Calculated properties

Compound; Symmetry; System; Theory; Remark; Result
InGaZnO4; P2/m; vacancy of O next to a vacancy of O, Ga and Zn ordered in rows, charge +1, spin 1/2, on the O site with 3 In and 1 Zn at a mean 2.12 Å and the O site with 3 In and 1 Zn at a mean 2.12 Å, about C2h symmetry, nucleus: In with 4 O at 2.17 to 2.26 Å, 3.3 Å from the atom with the most spin, mean of 2 alike; DD-PBE0 on HSE06 geometries; this charge is never the stable one; "CQ(¹¹⁵In) 235 MHz; net spin within the atom's Voronoi cell 0.084 electrons"
m-HfO₂; -; In–Sn defect pair (In_Hf–Sn_Hf), charge 0, spin 1/2, about C1 symmetry, nucleus: In with 7 O at 2.10 to 2.38 Å, part of the defect, 2.22 Å from the atom with the most spin; DD-PBE0 on HSE06 geometries; a lower, rearranged state exists; "CQ(¹¹⁵In) 118 MHz; net spin within the atom's Voronoi cell -0.004 electrons"
bixbyite In₂O₃; Ia-3, #206; Rh-on-In substitution (Rh_In), charge +1, spin 1/2, on the In site with 6 O at a mean 2.18 Å, about Ci symmetry, nucleus: In with 6 O at 2.11 to 2.29 Å, 3.34 Å from the atom with the most spin, mean of 2 alike; r2SCAN on HSE06 geometries; the sign means little, as η is near 1; CQ(¹¹⁵In) -144 MHz
beta-Ga2O3; C2/m; In on Ga's site next to a vacancy of Ga, charge -1, spin 1, on the Ga site with 4 O at a mean 1.84 Å and the Ga site with 6 O at a mean 2.00 Å, about Cs symmetry, nucleus: In with 6 O at 2.08 to 2.23 Å, part of the defect, 3.51 Å from the atom with the most spin; HSE06; -; "CQ(¹¹⁵In) 135 MHz; asymmetry parameter η 0.36; net spin within the atom's Voronoi cell 0.000 electrons"